{"formula": "Ag1 Al1 Ga1 Ni1", "sg": "P4mm, tetragonal", "xc": "HSE06", "DOS within ~0.2 eV of EF [states/eV per atom]": 0.182, "average Fermi velocity [10⁵ m/s]": 12.51, "polycrystalline shear modulus in the Voigt-Reuss-Hill approximation [GPa]": 40.53, "E_VRH [GPa]": 108.7, "elastic stiffness constant C11 [GPa]": 187.3, "elastic stiffness constant C12 [GPa]": 76.42}
{"formula": "alpha-MoB2", "xc": "PBEsol", "DOS within ~0.2 eV of EF [states/eV per atom]": 0.488, "average Fermi velocity [10⁵ m/s]": 6.439}
{"formula": "W2Co3Al", "sg": "Cmmm", "xc": "HSE06", "DOS within ~0.2 eV of EF [states/eV per atom]": 0.352}
{"formula": "Mg1 Ni1", "sg": "R-3m, rhombohedral", "xc": "r²SCAN", "DOS within ~0.2 eV of EF [states/eV per atom]": 0.727, "unscreened plasma energy averaged over polarisation directions [eV]": 4.739, "Drude ħω_p (ab-plane component) [eV]": 4.625, "c-axis Drude plasma frequency [eV]": 4.960, "directionally averaged resistivity–mean free path product [10⁻¹⁶ Ω m²]": 9.217, "product of resistivity and electron mean free path in the ab plane [10⁻¹⁶ Ω m²]": 9.277}
{"formula": "Al1 Au1 La1 Zn2", "sg": "Imm2, orthorhombic", "xc": "r²SCAN", "DOS within ~0.2 eV of EF [states/eV per atom]": 0.543, "unscreened plasma energy averaged over polarisation directions [eV]": 4.780, "directionally averaged resistivity–mean free path product [10⁻¹⁶ Ω m²]": 13.73}
{"formula": "Hf1 N2 Zr1", "sg": "P63/mmc, hexagonal", "xc": "r²SCAN", "DOS within ~0.2 eV of EF [states/eV per atom]": 0.073}
{"formula": "ZrTe2", "sg": "R-3m", "case": "-1% biaxial strain in the (0001) plane", "xc": "r2SCAN+D3(BJ)", "DOS within ~0.2 eV of EF [states/eV per atom]": 0.238, "average Fermi velocity [10⁵ m/s]": 4.668, "total energy per atom referenced to zero strain [meV per atom]": 1.866, "half-trace of the in-plane stress tensor (compression negative) [GPa]": -0.840}
{"formula": "Hf1 Ir2 Y1", "sg": "P4/mmm, tetragonal", "xc": "MS1", "DOS within ~0.2 eV of EF [states/eV per atom]": 0.611, "average Fermi velocity [10⁵ m/s]": 3.752}
{"formula": "Heusler GdPd2In", "case": "-1% isotropic strain within the (001) plane", "xc": "r²SCAN", "DOS within ~0.2 eV of EF [states/eV per atom]": 0.528, "average Fermi velocity [10⁵ m/s]": 6.560, "spin polarization near EF [%]": 0.91, "max. atomic spin moment ms [μ_B]": 7.113, "total energy per atom referenced to zero strain [meV per atom]": 1.292, "half-trace of the in-plane stress tensor (compression negative) [GPa]": -1.093}
{"formula": "Ir1 Ni1 Ru1", "sg": "I4mm, tetragonal", "case": "constrained to the RuNiCu lattice", "xc": "PBEsol", "DOS within ~0.2 eV of EF [states/eV per atom]": 1.246, "average Fermi velocity [10⁵ m/s]": 3.927, "unscreened plasma energy averaged over polarisation directions [eV]": 7.591, "Drude ħω_p (ab-plane component) [eV]": 7.982, "c-axis Drude plasma frequency [eV]": 6.740, "directionally averaged resistivity–mean free path product [10⁻¹⁶ Ω m²]": 4.331}
{"formula": "Pd2 Pt1 Zr1", "sg": "P4/mmm, tetragonal", "xc": "HSE12", "remark": "doubtful: the average over energy may be far from the value at the Fermi level itself, and can even change the other way", "DOS within ~0.2 eV of EF [states/eV per atom]": 0.150, "average Fermi velocity [10⁵ m/s]": 5.091}
{"formula": "CaLa2Li3", "sg": "P4/mmm", "xc": "BEEF-vdW", "DOS within ~0.2 eV of EF [states/eV per atom]": 1.383}
{"formula": "Ga2 N1 Sb1", "sg": "Pmc21, orthorhombic", "case": "at p = 6 GPa", "xc": "PBEsol", "DOS within ~0.2 eV of EF [states/eV per atom]": 0.226}
{"formula": "Zr2RuIn", "sg": "P4/mmm", "case": "at 16 GPa", "xc": "HSE06", "DOS within ~0.2 eV of EF [states/eV per atom]": 0.534, "average Fermi velocity [10⁵ m/s]": 3.796}
{"formula": "C2 Hf1 V2", "sg": "R-3m, rhombohedral", "xc": "OFR2", "DOS within ~0.2 eV of EF [states/eV per atom]": 0.405}
{"formula": "Cu3Au-type Pt3In", "case": "+2.25% strain along [111], no Poisson relaxation", "xc": "rev-vdW-DF2", "DOS within ~0.2 eV of EF [states/eV per atom]": 0.806, "average Fermi velocity [10⁵ m/s]": 3.777, "total energy per atom referenced to zero strain [meV per atom]": 7.653, "uniaxial stress (tension positive) [GPa]": 6.578}
{"formula": "O6 Pb1 Ru1 Sc2", "sg": "R3, rhombohedral", "xc": "LDA+SOC", "DOS within ~0.2 eV of EF [states/eV per atom]": 0.495, "max. atomic spin moment ms [μ_B]": 1.346, "maximum magnitude of the site-projected orbital moment [μ_B]": 0.090}
{"formula": "delta-Sb2Te", "case": "+0.75% isotropic strain within the (10-10) plane", "xc": "OFR2", "DOS within ~0.2 eV of EF [states/eV per atom]": 0.067}
{"formula": "Al1 C1 Ta1 Zr1", "sg": "P-6m2, hexagonal", "xc": "revTPSS", "DOS within ~0.2 eV of EF [states/eV per atom]": 0.384, "relative energy vs. the P63mc polymorph [meV per atom]": 9.35}
{"formula": "Ag1 Ga1 Ti6", "sg": "P-6m2, hexagonal", "xc": "LDA", "remark": "doubtful: the average over energy may be far from the value at the Fermi level itself, and can even change the other way", "DOS within ~0.2 eV of EF [states/eV per atom]": 1.508}
{"formula": "Zr2IrNi3", "sg": "R-3m", "xc": "HSE06", "DOS within ~0.2 eV of EF [states/eV per atom]": 0.561, "polycrystalline shear modulus in the Voigt-Reuss-Hill approximation [GPa]": 84.63, "E_VRH [GPa]": 222.5, "elastic stiffness constant C11 [GPa]": 325.2, "elastic stiffness constant C12 [GPa]": 147.1, "elastic stiffness constant C13 [GPa]": 147.1}
{"formula": "SrPdSb", "sg": "P63/mmc", "xc": "MS-B86bl", "DOS within ~0.2 eV of EF [states/eV per atom]": 0.709}
{"formula": "Au3 In1 Sc4", "sg": "R-3m, rhombohedral", "case": "+2% (10-10) biaxial strain, out-of-plane dimension fixed", "xc": "r²SCAN", "DOS within ~0.2 eV of EF [states/eV per atom]": 0.695, "total energy per atom referenced to zero strain [meV per atom]": 11.06, "half-trace of the in-plane stress tensor (compression negative) [GPa]": 4.120}
{"formula": "As1 Lu2 O2", "sg": "I4/mmm, tetragonal", "xc": "r²SCAN", "DOS within ~0.2 eV of EF [states/eV per atom]": 0.142}
{"formula": "Cr1 O1", "sg": "P42/mmc, tetragonal", "xc": "WC", "remark": "not the ground state", "DOS within ~0.2 eV of EF [states/eV per atom]": 0.498, "average Fermi velocity [10⁵ m/s]": 3.044, "spin polarization near EF [%]": 34.26, "max. atomic spin moment ms [μ_B]": 3.083}
{"formula": "VRuRhZn", "sg": "F-43m", "xc": "PBEsol", "DOS within ~0.2 eV of EF [states/eV per atom]": 0.242, "average Fermi velocity [10⁵ m/s]": 3.223, "polycrystalline shear modulus in the Voigt-Reuss-Hill approximation [GPa]": 100.5, "E_VRH [GPa]": 265.7, "elastic stiffness constant C11 [GPa]": 363.2, "elastic stiffness constant C12 [GPa]": 190.4}
{"formula": "layered LiMoO2", "sg": "R-3m", "xc": "vdW-DF3-opt1", "DOS within ~0.2 eV of EF [states/eV per atom]": 0.246, "average Fermi velocity [10⁵ m/s]": 6.514}
{"formula": "Rh3 Ru1", "sg": "P-6m2, hexagonal", "xc": "LDA", "DOS within ~0.2 eV of EF [states/eV per atom]": 1.350, "average Fermi velocity [10⁵ m/s]": 4.046}
{"formula": "Pt2Pd3", "sg": "I4/mmm", "case": "+1.5% biaxial strain in the (110) plane", "xc": "r²SCAN", "DOS within ~0.2 eV of EF [states/eV per atom]": 1.841, "total energy per atom referenced to zero strain [meV per atom]": 3.065, "half-trace of the in-plane stress tensor (compression negative) [GPa]": 2.026}
{"formula": "Mg3Rh3In", "sg": "R-3m", "xc": "MS0", "DOS within ~0.2 eV of EF [states/eV per atom]": 0.284}
{"formula": "Ge1 Mg4 Rh2 Sn1", "sg": "P-6m2, hexagonal", "xc": "LDA", "DOS within ~0.2 eV of EF [states/eV per atom]": 0.357}
{"formula": "Au1 Nb6 Rh1", "sg": "Pm-3, cubic", "xc": "mBEEF", "DOS within ~0.2 eV of EF [states/eV per atom]": 0.915}